Computed values

At the DFT-HSE06 level, Pu4BiSb3 (Pm-3m) shows a net magnetization of 2.51 μ_B/atom.
According to DFT-HSE06, monoclinic FePt2Co6 (No. 12) has a net magnetization of 1.73 μ_B/atom.
At the DFT-r2SCAN level, monoclinic BaVAs2O8 (No. 12) (+0.5% (001) biaxial strain) shows a net magnetization of 0.08 μ_B/atom.
At the DFT-r2SCAN level, orthorhombic WIrCo2 (No. 63) (-1.6% (010) biaxial strain) shows a net magnetization of 0.34 μ_B/atom.
According to DFT-PBEsol, ZrPt5Co2 (I4/mmm) (spins alternating (100) planes) has a net magnetization of 0.00 μ_B/atom.
At the DFT-HSE06 level, tetragonal CrSO6 (No. 123) shows a net magnetization of 0.26 μ_B/atom.
At the SCAN level, tetragonal Co5Pd (No. 123) shows a net magnetization of 1.57 μ_B/atom.
According to DFT-PBEsol, monoclinic Mn4PtNi5 (No. 12) has a net magnetization of 1.72 μ_B/atom.
At the DFT-HSE06 level, Fe7Ni2 (P-3m1) (+3.6% biaxial strain in the (0001) plane, other dimensions held) shows a net magnetization of 2.50 μ_B/atom.
At the DFT-HSE06 level, NbVF6 (I4/mmm) (+2% biaxial strain in the (110) plane, other dimensions held) shows a net magnetization of 0.00 μ_B/atom.
According to r2SCAN+rVV10, triclinic Co4Pd5PtNi2 (No. 1) (P1 chemical order, 35% hetero-pairs) has a net magnetization of 0.97 μ_B/atom.
According to HSE06+D3(BJ), rhombohedral HfZrVS6 (No. 146) has a net magnetization of 0.12 μ_B/atom.
According to DFT-HSE06, hexagonal TmNiGe (No. 194) has a net magnetization of 0.66 μ_B/atom.
According to MVS, rhombohedral MoSbF6 (No. 148) has a net magnetization of 0.38 μ_B/atom.
According to DFT-r2SCAN, tetragonal LiZrCoSi (No. 129) has a net magnetization of 0.23 μ_B/atom.
At the DFT-PBEsol level, Fe6PtPd (Cm) shows a net magnetization of 2.06 μ_B/atom.